Calculated properties

One CO molecule in non-crystalline GeSe₂ (at one cell's bottleneck, centred 2.44 Å from the nearest atom of the undisturbed glass, closest contact C to Se 2.56 Å) was studied in r2SCAN on r2SCAN+rVV10 geometries (remark: not checked against measurements; a learned potential made the glass; a lower path may be missing; counted from a lower form of the glass), where its activation energy for diffusion, from the most stable site to the top of the easiest path through the glass equals 1.11 eV.
Within B2GP-PLYP-D3(BJ)//ωB97X-D3(BJ), the gas-phase ion-pair formation e⁻ + PtCp2 → PtCp⁺ + Cp⁻ + e⁻ (remark: not checked against measurements; a ground state's spin is unsure) is found to have a reaction threshold energy from thermochemistry at 0 K of 8.84 eV.
crystalline BAs (F-43m) containing 3.12 Si_As impurities per hundred As sites (1.1×10²¹ cm⁻³) (periodic array of neutral dopants, at the undoped r2SCAN lattice, no spin-orbit coupling) was studied in r2SCAN meta-GGA (remark: not checked against measurements), where its folding-corrected band slope dE/dk at the Fermi surface relative to the undoped band's equals 0.98, its band-unfolding weight on the Fermi surface equals 96 %, its projection of the band onto Si atoms at the Fermi surface equals 3.1 % and its fraction of the band on the replaced host atom prior to doping, at the Fermi surface equals 1.7 %.
F_O–La_Hf in o-hafnium(IV) oxide (Pca2₁, no. 29) (charge +1, spin 1/2, on the O site with 3 Hf at a mean 2.10 Å, about C1 symmetry, nucleus: O with 1 O at 2.07 Å, 2 Hf at 2.09 to 2.10 Å and 1 La at 2.31 Å, with the most spin) was studied in HSE06 hybrid DFT (remark: a lower, rearranged state exists; the electron may be partly the host's own), where its smallest-magnitude principal value of the ¹⁷O hyperfine tensor equals 25.0 MHz, its intermediate-magnitude principal value of the ¹⁷O hyperfine tensor equals 26.0 MHz, its largest-magnitude principal value of the ¹⁷O hyperfine tensor equals -232 MHz and its A_iso^core(¹⁷O) equals 73.6 MHz.
Within HSE06 + one-dimensional multiphonon theory, Al on Ga's site next to a vacancy of N in wurtzite GaN (P63mc) (net spin 1 μB at charge +2 and 0 μB at charge +1) (remark: one charge is never the lowest (negative U); the pair isn't bound at some charges; from an extrapolated curve; other routes probably dominate; such values missed their lab check badly, and real capture can be far faster) is found to have a direct nonradiative multiphonon electron capture cross section at T = 300 K, initial charge state +2 of 2.5e-21 cm², a direct nonradiative multiphonon electron capture cross section at T = 150 K, initial charge state +2 of 4.3e-23 cm², a direct nonradiative multiphonon electron capture cross section at T = 450 K, initial charge state +2 of 8e-20 cm², a nonradiative electron capture coefficient at 300 K, direct multiphonon emission, for a center initially in charge state +2 of 6.6e-14 cm³/s and a local Arrhenius activation energy of the electron-capture cross-section σ_n at about 300 K, trap charge +2 before capture of 0.20 eV.
Within binary-encounter-Bethe (BEB) theory on G0W0 levels//ωB97X-D3(BJ), gaseous AlCl2(NC4H8) (name: dichloro(pyrrolidino)aluminium) (remark: not checked against measurements) is found to have a Maxwellian electron-impact ionization rate coefficient at T_e = 2 eV of 4.6e-16 m³/s, a Maxwellian electron-impact ionization rate coefficient at T_e = 3 eV of 4.1e-15 m³/s, a Maxwellian electron-impact ionization rate coefficient at T_e = 5 eV of 2.9e-14 m³/s and a Maxwellian electron-impact ionization rate coefficient at T_e = 10 eV of 1.5e-13 m³/s.
V_O–2F complex near the interface of a-ZrO₂ on a-SiO₂ (0.3 Å into the amorphous ZrO2 from interface 1) was studied in HISS (remark: one site in one model; a lower structure may be missing; not checked against measurements), where its passivation reaction energy referenced to F₂ molecules, with the Fermi level at mid-gap of amorphous ZrO₂ (negative = exothermic) equals -8.01 eV and its passivation energy, 2 HF in and H₂ out, exothermic < 0, Fermi level at amorphous ZrO₂ mid-gap equals -1.93 eV.
An O atom (neighbours Ga at 1.83 Å (which has 4 O), Ga at 1.85 Å (4 O), Zn at 1.97 Å (4 O)) in a-GaZnO (Ga:Zn = 2:1) (defect-free, quenched sample 5, 1 eV broadening, energy scale calibrated to ZnO's measured peak) was studied in r2SCAN with half a core hole (remark: not checked against measurements; a learned potential made the glass), where its absorption cross-section at the only O K-edge peak equals 1.28 Mb.
Ca on Zr's site next to Si on Zr's site in monoclinic ZrO2 (P21/c) (charge -1, spin 1/2, about C1 symmetry, nucleus: Zr with 7 O at 2.07 to 2.28 Å, 2.18 Å from the atom with the most spin) was studied in PBEsol on HSE06 geometries (remark: this charge is never the stable one; the isotropic part is numerically unsure by about 3 MHz; the isotropic part lacks core polarization), where its ⁹¹Zr isotropic hyperfine coupling constant equals 4.91 MHz.
Within RPBE on r2SCAN geometries, Sn migration by the vacancy mechanism in RuTi (Pm-3m) (on Ru's site, paired with a vacancy of Ru, rich limits set by the pure elements or spontaneous vacancies, ignoring other compounds) (remark: the same calculation in r2SCAN missed its lab check; a structure wasn't relaxed in its final electronic state; an upper bound; diffusion in real samples may be far faster) is found to have an activation energy of diffusion with equilibrium vacancies, Ru-rich of 6.27 eV and an activation energy of diffusion with equilibrium vacancies, Ti-rich of 4.79 eV.
gaseous PbCl3 (name: lead trichloride) was studied in binary-encounter-Bethe (BEB) theory on G0W0 levels//ωB97X-D3(BJ) (remark: not checked against measurements; too low, as an outer core shell is left out), where its position of the maximum in the electron ionisation cross-section equals 64 eV.
A Cl atom (in Cl5W; bonded to W; one of 3 alike) of reacted WCl6 (split into Cl5OW (with O from the slab, on Al) and Cl (on Al)) on clean α-Al₂O₃(0001) surface (coverage 0.73 per nm²) was studied in r2SCAN+rVV10 (remark: other products may be lower), where its interatomic distance between bonded Cl and W atoms equals 2.27 Å and its z − z(top heavy atom of the adsorbate-free surface) equals 1.9 Å.
The band of the O-H stretch of OH bonded to Ga (2 modes per cell) at the reacting site before the step Ga-O-H* + HfCl4 → Ga-O-HfCl3* + HCl (earlier: GaMe3 binds at O-H and loses Me as CH4, then H2O replaces the grafted group's Me with OH, releasing CH4 (twice)) on hydroxylated α-cristobalite SiO₂(101) (single silanols, 4.9 OH/nm²) (1.6 nm² cell) was studied in rev-vdW-DF2 (remark: such values missed their lab check in r2SCAN+rVV10), where its harmonic freq. (intensity-weighted avg.) equals 3694 cm⁻¹.
GaN:F (P6_3mc, N_F = 6.1×10²⁰ cm⁻³, substitutional on 1.39% of the N sublattice) (periodic array of neutral dopants, at the undoped r2SCAN lattice, site symmetry m) was studied in r2SCAN meta-GGA (remark: not checked against measurements; another form is close in energy, and other methods may prefer it), where its lattice strain parallel to c on releasing the cell constraint equals 0.271 %, its lattice strain perpendicular to the c axis upon cell relaxation equals 0.046 %, its dopant lattice expansion coefficient β = (Δa/a)/N equals 1.98 Å³ and its computed energy gap change attributable purely to doping-induced lattice strain equals -0.032 eV.
Within HSE06 ΔSCF on r2SCAN geometries, an O atom (neighbours In at 2.05 Å (which has 5 O), In at 2.09 Å (5 O), In at 2.19 Å (6 O); 2.8 Å from the defect) at interstitial H (charge -1; as H on metal; nearest metals Ga at 1.6 Å, In at 2.3 Å, In at 2.9 Å, In at 3.5 Å and In at 3.6 Å) in amorphous In-Ga oxide (In:Ga = 2:1) (remark: not checked against measurements; a learned potential made the glass; usually not the lowest form at this charge; includes a lasting rearrangement of the glass; without the cell's charged background, about 0.2 eV higher per unit of positive charge) is found to have an O 1s XPS binding energy shift vs. the mean over O atoms in the defect-free film of -0.70 eV.
An O atom (bonded to 3 Ga; 2.43 Å from the defect) at an O vacancy with one H 3.2 Å away (charge -1; as H on metal; the missing O was bonded to 3 Ga; the metals nearest to the vacant site are Ga at 1.6 Å, In at 1.8 Å, Ga at 2.1 Å, Ga at 3.1 Å and Ga at 3.4 Å) in a-InGaO (In:Ga = 1:5) was studied in r2SCAN meta-GGA (remark: such values missed their lab check; a learned potential made the glass; metals trap two of the electrons, and in HSE06 such forms are almost never as stable as charge +1), where its nuclear quadrupole coupling constant C_Q of ¹⁷O equals 6.44 MHz and its η_Q equals 0.18.
Ga_Si–S_C in 4H-carborundum (P6₃mc, no. 186) (4H polytype, charge 0, spin 1/2, on the hexagonal site of C and the hexagonal site of Si, about C1 symmetry, nucleus: C with 4 Si at 1.88 to 1.89 Å, 3.56 Å from the atom with the most spin) was studied in PBEsol on HSE06 geometries (remark: may not be the lowest state of this charge; the cell is far too small for this state; sensitive to the k-mesh), where its ¹³C Fermi contact term a equals 33.1 MHz, its dipolar part of the ¹³C hyperfine interaction, (A∥ − A_iso)/2 equals -0.14 MHz and its N↑ − N↓ in the atom's Voronoi cell equals 0.007 electrons.
A Ga atom (bonded to 4 O; 2.61 Å from the defect) at interstitial H (charge -1; as H on metal; nearest metals Ga at 1.5 Å, Ga at 2.6 Å, Ga at 2.6 Å, In at 2.9 Å and Zn at 3.2 Å) in amorphous oxide with a metal composition of In:Ga:Zn = 1:4:1 was studied in r2SCAN meta-GGA (remark: such values missed their lab check; a learned potential made the glass; usually not the lowest form at this charge; includes a lasting rearrangement of the glass), where its nuclear quadrupole coupling constant C_Q of ⁷¹Ga equals 14.6 MHz and its η_Q equals 0.55.
Within rev-vdW-DF2, Al(acac)Cl* → AlCl* + acac* on the Al/Ru-terminated RuAl(110) surface (acac: acetylacetonate) (remark: this method puts whole depositions too far uphill) is found to have a reaction energy with each species adsorbed separately of 0.62 eV.
Within rev-vdW-DF2, the elementary step Si$_2$Cl$_6$* + * → SiCl$_2$SiCl$_3$* + Cl* on Mo$_5$Si$_3$(110) with Si termination (remark: not checked against measurements) is found to have a reaction energy with each species adsorbed separately of -2.12 eV.
Within rev-vdW-DF2, Ru/Si-terminated CsCl-type RuSi(110) precovered with 14.4 Si per nm², with SiCl adsorbed (0.97 nm² cell) (remark: the surface itself rearranges; an adsorbed state may be short-lived) is found to have a shortest bond from adsorbate Si to surface Si of 2.27 Å and an internal Si-Cl bond length of the adsorbate of 2.08 Å.
the reaction RuCp2* + O* → Ru(Cp)* + cyclo[CH(O)CHCHCHCH]* on Ru(10-15) precovered with 8.9 O per nm² (1.69 nm² cell) was studied in harmonic transition-state theory on RPBE//rev-vdW-DF2 (remark: the layer rearranges into a higher form than its reference, and a lower one may exist; an adsorbate's ring lies on the surface, and has nearly left its metal; the layer rearranges into a lower form than its reference; the layer has a lower arrangement that the search missed; the barrier may be far too high, as the path may not begin at the reactant's lowest pose; the search may have missed a lower arrangement of the layer; the barrier may be too low, as DFT didn't follow the whole path; a lower path may have been missed; only an estimate, as no saddle converged; may be too fast, as any rise to the separated fragments isn't counted), where its log10 k_fwd (s⁻¹ per site, unit coverages) at 200 °C equals 0.6, its log10 k_fwd (s⁻¹ per site, unit coverages) at 300 °C equals 2.9 and its log10 k_fwd (s⁻¹ per site, unit coverages) at 400 °C equals 4.4.
Within r2SCAN meta-GGA, a Ga atom (bonded to 4 O at 1.81 to 1.96 Å) in amorphous InGaZnO₄ quenched at 3 K/ps (defect-free, quenched sample 6) (remark: such values missed their lab check; a learned potential made the glass) is found to have a nuclear quadrupole coupling constant C_Q of ⁷¹Ga of -25.9 MHz and a η_Q of 0.46.
Within LAK on r2SCAN geometries, an O atom (bonded to 1 In and 3 Zn; 3.04 Å from the defect) at interstitial H (charge +1; as a hydroxyl; nearest metals Zn at 2.4 Å, Zn at 2.5 Å, Zn at 2.6 Å, In at 2.7 Å and Zn at 3.0 Å) in a-InZnO (In:Zn = 1:2) (remark: such values missed their lab check; a learned potential made the glass) is found to have a nuclear quadrupole coupling constant C_Q of ¹⁷O of -1.80 MHz.
Within r2SCAN+rVV10, a ferroelectric Pca2_1 Hf₀.₅Zr₀.₅O₂(001) film sandwiched between Hf(0001) electrodes under short-circuit conditions (8 cation planes thick, ordered alloy, hcp Hf strained to fit the film, abrupt single-domain model, polarization counted from cubic fluorite, polarized from bottom to top, with one O moved from the film's outermost layer into the electrode at the top interface, one per 79 Å², neutral cell, planes counted from the interface that the polarization points away from) (remark: not checked against measurements; the electrode is strained by up to 5.1%) is found to have a defect-induced band shift in cation layer 7 with respect to the Fermi level of -0.17 eV and a defect-induced band shift in cation layer 8 with respect to the Fermi level of -0.04 eV.
single Cs atom on freestanding 1H-WSe₂ monolayer with two adjacent Se vacancies in the top Se layer (at the transition state for passing through) was studied in r2SCAN+rVV10, where its sheet deformation energy equals 7.20 eV.
gaseous WOCl4(OMe2) (name: tetrachloro(dimethyl ether)oxotungsten) was studied in binary-encounter-Bethe (BEB) theory on G0W0 levels//ωB97X-D3(BJ) (remark: not checked against measurements), where its Maxwellian electron-impact ionization rate coefficient at T_e = 2 eV equals 4.7e-16 m³/s, its Maxwellian electron-impact ionization rate coefficient at T_e = 3 eV equals 4.6e-15 m³/s, its Maxwellian electron-impact ionization rate coefficient at T_e = 5 eV equals 3.3e-14 m³/s and its Maxwellian electron-impact ionization rate coefficient at T_e = 10 eV equals 1.8e-13 m³/s.
a threefold-coordinated Si atom with one dangling bond and three Si neighbours, near the interface between HfO₂ and Si(001) (0.7 Å into the Si from interface 2, the lower (001) face of Si against HfO2, total charge 0, reaction: Si-F + H2O → Si-OH + HF) was studied in HSE06 hybrid DFT (remark: one path at one site in one model; an end point may not be fully relaxed; the path dips below its end; not checked against measurements), where its energy of the final state with respect to the neutral passivated site alone and a free H₂O molecule equals -0.23 eV.
Within r2SCAN+rVV10//rev-vdW-DF2, the decomposition of CH₃OH* to CH₃O* + H* over Ir(211) in the presence of coadsorbed cyclopentadienyl (Cp) at 1.6 nm⁻² (1.82 nm² cell) (remark: the same calculation in rev-vdW-DF2 missed its lab check on clean surfaces' barriers; the clean surface's cell may differ in width) is found to have a TS energy shift, covered minus clean surface, gas-referenced of 0.08 eV.
Within DFT (PBEsol), HfO₂:(Y,Mo) in the polar Pca2₁ phase, on 6.25% and 3.12% of cation sites respectively (stress-free, one quasi-random Hf29Y2MoO64 cell) (remark: not checked against measurements) is found to have an ε_∞ (mean) of 5.26.
Ir_C in C (carbon) (Fd3̄m, no. 227) (net spin 0 μB at charge +1 and 1 μB at charge 0) was studied in DD-r2SCAN, where its mass-weighted lattice relaxation ΔQ between the +1 and 0 charge states equals 1.75 amu^½ Å and its largest atomic displacement between the +1 and 0 charge states equals 0.13 Å.
An O atom (bonded to 1 Ga and 3 Zn; 2.98 Å from the defect) at interstitial H (charge +1; as a hydroxyl; nearest metals Zn at 2.3 Å, Zn at 2.3 Å, Zn at 2.5 Å, Zn at 2.6 Å and Zn at 2.6 Å) in a-GaZnO (Ga:Zn = 1:5) was studied in LAK on r2SCAN geometries (remark: such values missed their lab check; a learned potential made the glass), where its nuclear quadrupole coupling constant C_Q of ¹⁷O equals 2.65 MHz.